Calculated properties

| Crystal | Space group | Case | Functional | Remark | Result |
|---|---|---|---|---|---|
| scission by HF(aq) with HCl(aq) of the Si–N bond in the Si(NH2)3-NHSiH3 cluster model of SiN_x | - | 3 further explicit waters, etchant at 1 mol/L, its parts already together, associative path | ωB97M-V/SMD//B3LYP-D4 | this method missed its lab check | electronic energy of the post-reaction complex with respect to the separated reactants -239.7 kJ/mol |
| Cl on O's site in amorphous InGaZnO4 | - | at an O site originally bonded to Ga at 1.82 Å, In at 2.10 Å, In at 2.11 Å | HSE06 (relaxed in HSE06) | a learned potential made the glass; not checked against measurements; one site in one model | V_O filling energy per ½Cl2 (charge 0 vacant, +1 occupied, εF at the CBM, negative if energy is released) -2.33 eV; V_O filling energy per ½Cl2 (charge +2 vacant, +1 occupied, εF at the CBM, negative if energy is released) -2.68 eV |
| anatase TiO2(001) with 4.7 terminal OH groups per nm², hydroxylated | - | etch step *Ti + *OH + HF(g) + NH3(g) → *Ti-F + H2O(g) + NH3(g) (HF turning OH into H2O, with NH3 as the proton's relay), 1.28 nm² cell | transition-state theory on ωB97M-V//r2SCAN+rVV10 | not checked against measurements; a barrierless path may exist; a higher saddle may lie on the way; the products lie above the transition state; the saddle covers only a later part of the step | log10 of the rate constant in reciprocal seconds for surmounting the barrier from the start of the path, at 25 °C 11.5 |
| MgAl2O4 spinel | Fd-3m | interstitial boron atom | HSE06 | a lower state may be missing; the host's gap may be too narrow; this method missed its lab check | (-1/-2) CTL above the VBM 6.81 eV; (-1/-2) CTL below the CBM 0.37 eV |
| B19 AuCd | Pmma | - | r²SCAN | not checked against measurements | ρλ along the a axis at constant λ 8.87 ×10⁻¹⁶ Ω m²; resistivity–mean free path product for transport along b, constant-λ approximation 9.47 ×10⁻¹⁶ Ω m²; ρ₀λ product along c (constant mean free path approximation) 9.61 ×10⁻¹⁶ Ω m²; directionally averaged resistivity–mean free path product, constant-λ approximation 9.30 ×10⁻¹⁶ Ω m² |
| halite-type ZnO with cadmium replacing 16.7% of the host cations | - | stress-free, one quasi-random Zn40Cd8O48 cell | r2SCAN+rVV10 | this method missed its lab check | ΔE relative to wurtzite 129.7 meV per formula unit |
| decomposition of surface-bound AlHF to surface-bound AlF and hydrogen adatom on Rh(111) | - | - | rev-vdW-DF2 | this method missed its lab check; a bond is so stretched that an adsorbate may be little more than its pieces | Ea from the adsorbed reactant 0.02 eV |
| clean (-111)-oriented monoclinic HfO2 surface | - | surface O atom (bonded to 2 Hf, and to Hf of the adsorbate; level with the adsorbate-free surface's top heavy atom) beside intact adsorbed HfCl4, coverage 0.76 per nm² | r2SCAN ΔSCF on r2SCAN+rVV10 geometries | its lab check passed, but had no case like this; partly dissociated, with a bond stretched by over 18% | O 1s XPS binding energy referred to the vacuum level of the surface before adsorption and calibrated to a single measured peak 535.63 eV; ΔBE(O 1s) vs. the substrate peak 0.15 eV; O 1s CLS in the initial-state approximation, relative to the substrate peak 0.08 eV; final-state contribution to the O 1s core-level shift relative to the substrate peak 0.07 eV |
| isolated Au_ad on Cu(111) (biaxial tension, ε = 1.5%) | - | - | PBEsol | the same calculation in r2SCAN+rVV10 missed its lab check on metal adatoms | adsorption energy relative to the free atom (negative = bound) -3.366 eV |
| gas-phase reaction InCl2I → InClI + Cl | - | - | a collision-limit estimate on r2SCAN-D4//PBE0-D3(BJ) | not checked against measurements | log₁₀ of the upper-bound high-pressure-limit rate coefficient in s⁻¹ at 200 °C -21.3; log₁₀ of the upper-bound high-pressure-limit rate coefficient in s⁻¹ at 300 °C -14.6; log₁₀ of the upper-bound high-pressure-limit rate coefficient in s⁻¹ at 400 °C -9.9 |
| bare ruthenium(0001) | - | acetone adsorbed, 1.01 nm² cell | transition-state theory on r2SCAN+rVV10 | - | Arrhenius E_des for intact molecular desorption at 250 °C 1.25 eV; log10 of the prefactor of molecular desorption in s⁻¹ at 250 °C 18.6; log10 of the rate constant for non-dissociative desorption in s⁻¹ at 150 °C 3.7; log10 of the rate constant for non-dissociative desorption in s⁻¹ at 250 °C 6.6; log10 of the rate constant for non-dissociative desorption in s⁻¹ at 350 °C 8.5; log10 of the rate constant for non-dissociative desorption in s⁻¹ at 450 °C 9.9 |
| amorphous SiO2 with 4.1 OH per nm² | - | band of the O-H stretch of hydrogen-bonded OH bonded to Si (the highest in wavenumber of 3 such; one mode per cell) at the reacting site before the step O-H* + SiMe3Cl → O-SiMe3* + HCl, 1.5 nm² cell | rev-vdW-DF2 | not checked against measurements; one small patch, and a learned potential made the glass | per-cell infrared absorption intensity for light polarized normal to the surface 5.0 km/mol |
| single gas-phase pair of neutral Ni and Zr atoms | - | lowest electronic state found, relative to the separate atoms | scalar-relativistic LDA | not checked against measurements | two-body interaction energy at 0.6 Å separation 988.0 eV; two-body interaction energy at 0.7 Å separation 533.0 eV; two-body interaction energy at 0.8 Å separation 295.2 eV; two-body interaction energy at 0.9 Å separation 169.8 eV; two-body interaction energy at 1 Å separation 99.98 eV; two-body interaction energy at 1.1 Å separation 58.79 eV |
| Ca-Si co-doped wurtzite AlN with 8.33% Ca and 8.33% Si on the cation sites | - | (0001) film at +1% biaxial strain, one quasi-random Al40Ca4Si4N48 cell | r²SCAN | not checked against measurements | ε⊥^S (static, E ⊥ c) 8.62; ε∥(0) for E ∥ c at fixed strain 10.14 |
| non-crystalline Al2O3 with 7.2 surface OH groups per square nanometer | - | reaction SiH3Cl → SiH3* + Cl*, 1.11 nm² cell | HSE06-D3(BJ)//r2SCAN+rVV10 | r2SCAN+rVV10 missed its lab check on barriers; a lower path may exist; includes a surface proton's move; one patch of a glass that a learned potential made; the slab has a lower form | reaction barrier from the adsorbed state 1.29 eV |
| Ga2O3 in the amorphous state | - | Ga atom (neighbours O at 1.83, 1.91, 1.91, 1.92 and 2.15 Å; nearest metal Ga at 2.96 Å; 4.05 Å from the defect) at an O vacancy (charge +1; the missing O was bonded to 3 Ga; nearest metals Ga at 1.7 Å, Ga at 2.0 Å, Ga at 2.3 Å, Ga at 3.1 Å and Ga at 3.2 Å) | HSE06 on r2SCAN geometries | not checked against measurements; a learned potential made the glass; this method's Ga and In couplings were 30 to 70% too small in two measured radicals; the isotropic part lacks core polarization; this form is never the stable one in HSE06 | a_iso for ⁶⁹Ga 34.9 MHz; principal ⁶⁹Ga hyperfine coupling constant of smallest magnitude 33.6 MHz; principal value of A(⁶⁹Ga) with the second-largest magnitude 33.7 MHz; largest-magnitude ⁶⁹Ga A-tensor principal component 37.5 MHz |
| H-terminated Si(100)-(2×1) (one H per dimer atom) vs. a-SiO2 (4.1 OH/nm²) | - | initial uptake of MoCl5 after the inhibitor (dimethylamino)trimethylsilane (100 Pa; a full layer wherever it stays), precursor at 10 Pa | transition-state theory on optB88-vdW//r2SCAN+rVV10 (no better than guessing on published processes) | r2SCAN+rVV10 missed its lab check on sticking probabilities; first steps on ideal surfaces, not a film's selectivity; one patch of a glass that a learned potential made; the slab has a lower form; this approach missed its lab check on selectivity | uptake-rate ratio of hydrogen-passivated silicon to SiO2 at 250 °C (log10 scale) 9.6 |
| oxygen interstitial defect in amorphous In-Ga-Zn oxide of metal composition In:Ga:Zn = 1:1:2 | - | at a site where it rests at charge 0 as a peroxide ion, with O bonded to Ga at 2.14 Å, Zn at 2.16 Å, In at 2.22 Å, and O bonded to Ga at 1.91 Å, Zn at 2.10 Å, Zn at 2.11 Å | HSE06 | a learned potential made the glass; not checked against measurements, and a related check on crystals missed; the RPA puts such levels lower in energy; one site in one model | (0/-2) CTL below the CBM 0.87 eV |
| AlAs (aluminum arsenide) | - | carbon at the arsenic position | DD-RSH-CAM | this method missed its lab check | q_max (stable charge states) 0.00 e; lowest stable net charge -1 e |
| Ni(PF3)4 adsorbed on Si-terminated NiSi2(111) | - | - | detailed balance with unit sticking on r2SCAN+rVV10//rev-vdW-DF2 | the same calculation in rev-vdW-DF2 missed its lab check on binding energies | lg(k_des/s⁻¹) at T = 200 °C 12.2; lg(k_des/s⁻¹) at T = 300 °C 13.0; lg(k_des/s⁻¹) at T = 400 °C 13.6 |
| H⁻ + SbHBr⁺ ion-pair channel of gas-phase SbH2Br under electron impact | - | - | ωB97M-V//ωB97X-D3(BJ) | not checked against measurements | thermochemical threshold at 0 K 10.24 eV |
| Co-for-Pt substitution in a freestanding 1T-phase PtS2 monolayer | - | - | HSE06 | such sites, shapes and spins missed their lab check | N_↑ − N_↓ (q = +1) 2 μB; minimum Co–S distance for defect charge +1 2.28 Å; Bader charge of Co for the defect in charge state +1 0.87 e; N_↑ − N_↓ (q = 0) 1 μB; minimum Co–S distance for defect charge 0 2.31 Å; Bader charge of Co for the defect in charge state 0 0.94 e |
| gas-phase dissociative electron attachment e⁻ + Si(iBu)F2 → Si(iBu)F + F⁻ | - | - | PBE0-D3(BJ)//ωB97X-D3(BJ) | not checked against measurements | thermochemical threshold at 0 K 1.99 eV |
| Cd-doped tetragonal (P42/nmc) Hf0.5Zr0.5O2 with Cd on 6.25% of cation sites and compensating vacancies on 3.12% of O sites | - | stress-free, one quasi-random Hf15Zr15Cd2O62 cell | r2SCAN+rVV10 | not checked against measurements; the tetragonal cell is distorted, and is tetragonal only on average | min(apc, bpc, cpc) 5.100 Å; median of the three pseudocubic lattice parameters 5.101 Å; long-axis lattice parameter of the pseudocubic cell 5.150 Å |
| otherwise hydrogen-terminated Si(110) surface | - | band of the Si-H stretch of SiH bonded to three Si (3 modes per cell) at the reacting site after the step SiH2Cl2(g) → SiHCl2* + H* (at two bonded surface atoms (bare Si and bare Si)), 1.3 nm² cell | PBEsol | the product may have lower forms | harmonic freq. (intensity-weighted avg.) 2097 cm^-1 |
| CoSi2 (cobalt silicide) | Fm-3m | free-standing (111) nanofilm (thickness 1.53 nm), 15 atomic layers, both faces Si-terminated and cut 0.77 Å above the next Co layer, 300 K, current along [1-21] | r²SCAN | not checked against measurements | G_ball/W (ΔEF = -0.2 eV) 16.6 G₀/nm; G_ball/W (ΔEF = -0.1 eV) 15.8 G₀/nm; G_ball/W (ΔEF = +0.1 eV) 15.2 G₀/nm; G_ball/W (ΔEF = +0.2 eV) 13.5 G₀/nm |
| 4H-SiC | - | pair made of an interstitial oxygen atom and an interstitial oxygen atom, 4H polytype, charge +1, spin 1/2, about Cs symmetry, nucleus: Si with 2 O at 1.58 to 1.70 Å and 2 C at 1.78 Å, 2.61 Å from the atom with the most spin | DD-PBE0 on HSE06 geometries | this charge is never the stable one | ∫(ρ↑ − ρ↓) dV over the atom's Voronoi cell 0.019 electrons |
| Nb | Im-3m | free-standing 2.97 nm thick (111) film, 31 atomic layers, 300 K, current along [10-1], by projection on atomic spheres | r²SCAN | a slightly lower magnetic state may exist | proportion of the total ballistic conductance G_bal in atomic plane 1, counting from the top 3.3 %; proportion of the total ballistic conductance G_bal in atomic plane 2, counting from the top 3.1 %; proportion of the total ballistic conductance G_bal in atomic plane 3, counting from the top 2.0 %; proportion of the total ballistic conductance G_bal in atomic plane 4, counting from the top 2.4 %; proportion of the total ballistic conductance G_bal in atomic plane 5, counting from the top 2.3 %; proportion of the total ballistic conductance G_bal in atomic plane 6, counting from the top 2.7 % |
| antipolar orthorhombic (Pbca) ZrO2 with Gd on 6.25% of the cation sites, Ce on 3.12% of the cation sites and compensating vacancies on 1.56% of the O sites | - | stress-free, one quasi-random Zr29Gd2CeO63 cell | LDA | not checked against measurements | min(apc, bpc, cpc) 5.029 Å; median of the three pseudocubic lattice parameters 5.084 Å; long-axis lattice parameter of the pseudocubic cell 5.229 Å |
| reaction [Pd(H2O)4]²⁺ + NH3 ⇌ [Pd(NH3)(H2O)3]²⁺ + H2O in aqueous solution | - | - | PBE0-D3(BJ)/SMD//B3LYP-D4 with 12 explicit outer waters | the same calculation in ωB97M-V/SMD missed its lab check; the method's mean absolute error on like measurements is 2.2 log units; a structure keeps a stray imaginary mode | base-10 logarithm of the binding constant K at 25 °C 11.0 |
| reaction Ti(CH3CH(CH2)CH3)Br3* + H* → TiBr3* + CH3CH(CH3)CH3* on Al-terminated γ-TiAl(110) | - | - | harmonic transition-state theory on RPBE//rev-vdW-DF2 | may include the slab's own magnetism; a much lower path may exist | log10 of the backward rate constant in site⁻¹ s⁻¹ at 300 °C and unit coverages -2.7 |
| aqueous-phase Si–O bond scission by HF + H3O⁺ in the SiO2 model cluster Si(OSiH3)2(OH)-OH | - | 3 further explicit waters, etchant at 1 mol/L, its parts already together, associative path | ωB97M-V/C-PCM//B3LYP-D4 | this method missed its lab check; the change with temperature is unreliable | base-10 logarithm of the per-bond Eyring rate in s⁻¹ at 80 °C and a pre-associated etchant concentration of 1 mol L⁻¹ -0.5 |